We ran DFT (r2SCAN) on Al6P3As2Sb [P-4m2] and found that its D_calc is 3.217 g/cm3, its average nearest-neighbor distance is 2.427 Å, its cell length a is 4.001 Å, its cell length c is 16.97 Å and its avg. NN distance at the Al site (4 neighbors) is 2.452 Å. We ran r2SCAN+D3(BJ) on TiP2O6F2 [P-3m1] (remark: doubtful) and found that its hole conductivity effective mass (directional harmonic mean) is 1.918 m₀. We ran rVV10 on the gold thallium bromide AuTlBr4 [C2/m] ((010) plane strained biaxially by -0.75%) and found that its strain energy E_s is 0.384 meV/atom and its half-trace of the in-plane stress tensor (compression negative) is -0.250 GPa. When MgCdZnMoO6 [R3] is calculated with hybrid DFT (HSE06), the theoretical E_g is 3.37 eV. We ran DFT-PBEsol on CdZnAl4O8 [F-43m] (remark: doubtful) and found that its average lattice thermal conductivity at 300 K is 11.12 W/(m K) and its orientation-averaged phonon thermal conductivity at 300 K for isotopically pure material is 11.34 W/(m K). We ran PET-MAD-S 1.6 (machine-learned potential) on Cd4SSe2Te [R3m] and found that its atomic volume is 23.4 Å3/atom. We ran hybrid DFT (HSE06) on Y2LuAlO [P4/mmm] and found that its incompressibility is 87 GPa. When HfZrCSe [R3m] is calculated with vdW-DF-cx, the DOS within ~0.2 eV of E_F is 0.113 states/eV per atom. When the thallium zinc rhodium iodide TlZnRhI6 [P312] (constrained to the TlCdRhI6 lattice) is calculated with PET-MAD-S 1.6 (machine-learned potential), the minimum optical phonon frequency ω_min at the Γ point (imaginary modes negative) is 20.23 cm⁻¹. When SnGe4C [P3m1] is calculated with DFT (LDA), the minimum optical phonon frequency ω_min at the Γ point (imaginary modes negative) is 48.81 cm⁻¹. As measured, unstrained MgTiO3 (geikielite (hexagonal), R-3) has a refractive index of 2.19 (mean index). We ran HSE06+BSE on lithium niobate-type magnesium titanate ([11-20] axis strained uniaxially by +2%) and found that its binding energy E_b of the lowest-energy direct exciton is 0.902 eV, its optical gap (lowest bright exciton) is 4.402 eV and its real part of the complex refractive index at 589 nm with excitonic effects is 2.300. We ran hybrid DFT (HSE06) on FrCs4HBr4 [I4/m] ([100] axis strained uniaxially by +3%) (remark: without LO-TO splitting) and found that its highest-frequency Γ mode without LO–TO splitting is 378 cm⁻¹. We ran DFT (r2SCAN) on intermetallic MgYIr2Ga2 [P-3m1] (remark: without LO-TO splitting) and found that its highest-frequency Γ mode without LO–TO splitting is 305 cm⁻¹. When intermetallic RuCoAl [Cmcm] ((001) plane strained biaxially by -0.8%) is calculated with hybrid DFT (HSE06), the atomic volume is 13.1 Å3/atom. When intermetallic CoNi2Ga [P4/mmm] is calculated with PET-OMat-S (machine-learned potential), the incompressibility is 175 GPa. We ran WC on intermetallic Ti2CoAl [F-43m] and found that its DOS within ~0.2 eV of E_F is 1.024 states/eV per atom, its mean Fermi velocity ⟨v_F⟩ is 1.445 10⁵ m/s, its spin polarization near the Fermi level is 99.10 % and its largest on-site spin moment is 0.930 μ_B. We ran HISS on Nb2BP [P6_3/mmc] (remark: without LO-TO splitting) and found that its highest-frequency Γ mode without LO–TO splitting is 651 cm⁻¹. When the calcium magnesium fluoride Ca2MgF6 [I4/mmm] is calculated with WC, the hole conductivity effective mass (directional harmonic mean) is 3.247 m₀, the C11 is 182.9 GPa, the C12 is 16.84 GPa, the C13 is 55.06 GPa and the C33 is 90.89 GPa. Experiment gives LaNiBN (P4/nmm) c = 7.59 Å (tetragonal). We ran DFT (r2SCAN) on LaNiBN [P4/nmm] (remark: doubtful: two programs disagree under PBEsol) and found that its cell length c is 7.414 Å. We ran hybrid DFT (HSE06) on Mg3Zn3SiO8 [C2/m] and found that its formation energy is -2.30 eV/atom. We ran DFT-PBEsol on cubic double perovskite strontium aluminum tantalate (pressure: 8 GPa) and found that its atomic volume is 11.3 Å3/atom. We ran PET-OMAD-S (machine-learned potential) on Ba6Sr2CaZn3 [Cmm2] and found that its formation energy is -0.06 eV/atom. We ran DFT (r2SCAN) on Cs2OsO2F4 [C2/m] (-2.4% uniaxial strain along [001]) and found that its atomic volume is 18.6 Å3/atom. When the lanthanum zinc phosphide LaZnP [Cmcm] is calculated with DFT (r2SCAN), the DOS within ~0.4 eV of E_F is 0.369 states/eV per atom and the highest phonon frequency at q = 0 for the cell used in the calculation is 333.7 cm⁻¹.